N₄ScZr₄ (I4/m), P_N center, 1 out of 16
functional: r2SCAN
lattice parameter along the a axis: 7.332 Å
lattice parameter c: 4.620 Å
average distance from the dopant site to its 6 nearest neighbors: 2.444 Å
relative change in volume per atom: 2.935 %

CuZn₈ (I4/mmm), Ga_Zn center (next to 2 Cu and 10 Zn), 1 out of 24
functional: PBEsol
density of electronic states g(E) within roughly 0.4 eV on either side of the Fermi level: 0.317 states/eV per atom

Mo₂N₆TiZr₃(110) surface (C2/m), slab thickness = 8.9 Å
functional: PBEsol
theoretical VBM–CBM gap: 0.00 eV

GeV₇(100) surface (I4/mmm), slab thickness = 8.4 Å
functional: PBEsol
density of electronic states g(E) within roughly 0.2 eV on either side of the Fermi level: 1.338 states/eV per atom

BrO₂SrTl (P2₁/m)
functional: HSE03
theoretical VBM–CBM gap: 2.99 eV

BaSr3Mg4Ag4 (Amm2)
functional: PET-OMat-S (machine-learned potential)
shear modulus (VRH average): 11.69 GPa
aggregate Young's modulus Y (VRH): 30.64 GPa
ω_max(Γ) of the simulation cell: 245.2 cm-1
ΔH_mix relative to BaMgAg (I4/mmm) and SrMgAg (I4/mmm): 0.728 meV per atom
isotropic Poisson ratio (VRH): 0.310
longitudinal wave speed c_L in a polycrystal: 3.131 km/s

β-bismuth ferrite(100) surface (Pnma), slab thickness = 5.5 Å
functional: PBEsol
remark: not the ground state
net spin moment: 0.75 μB/atom

Ge₃MoSiW (Amm2), Zn_Ge center (next to 2 Ge, 3 Mo, 3 Si and 2 W), 1 out of 18
functional: r2SCAN
density of electronic states g(E) within roughly 0.4 eV on either side of the Fermi level: 0.248 states/eV per atom